Simulation summary

When the system CF2I(CN) is calculated with VASP (PBE-MBD), the lattice energy is 41.5 kJ/mol and the molar volume is 81.5 cm³/mol. When the system SiH2Br2 is calculated with VASP (vdW-DF2), the lattice energy is 56.7 kJ/mol, the molar volume is 71.2 cm³/mol and the density is 2.67 g/cm³. We ran r2SCAN-D4 on CH2BrI and found that its lattice energy is 53.9 kJ/mol. We ran VASP (vdW-DF2) on the system CI2(CN)2 and found that its lattice energy is 91.3 kJ/mol and its molar volume is 108 cm³/mol. We ran VASP (PBE-TS) on the system SiHClBr2 and found that its lattice energy is 46.5 kJ/mol, its molar volume is 87.1 cm³/mol and its density is 2.58 g/cm³. We ran VASP (PBE-MBD) on the system CH2(CN)2 and found that its lattice energy is 74.7 kJ/mol, its molar volume is 53.5 cm³/mol and its density is 1.23 g/cm³. When the system CF2I2 is calculated with VASP (PBE-MBD), the lattice energy is 45.5 kJ/mol and the molar volume is 81.6 cm³/mol. We ran Quantum ESPRESSO (B86bPBE-XDM) on the system CCl4 and found that its lattice energy is 37.1 kJ/mol and its molar volume is 77.0 cm³/mol. When the system SiH3(CN) is calculated with VASP (PBE-MBD), the lattice energy is 64.9 kJ/mol, the molar volume is 46.4 cm³/mol and the density is 1.23 g/cm³. We ran Quantum ESPRESSO (B86bPBE-XDM) on the system CH2Cl2 and found that its lattice energy is 39.5 kJ/mol and its density is 1.76 g/cm³. When the system CCl3(CH3) is calculated with Quantum ESPRESSO (B86bPBE-XDM), the lattice energy is 44.7 kJ/mol, the molar volume is 77.4 cm³/mol and the density is 1.72 g/cm³. When the system SnHCl(CH3)2 is calculated with VASP (PBE-MBD), the lattice energy is 70.3 kJ/mol and the molar volume is 80.0 cm³/mol. We ran VASP (PBE-MBD) on CF2BrI and found that its lattice energy is 36.1 kJ/mol and its molar volume is 79.1 cm³/mol.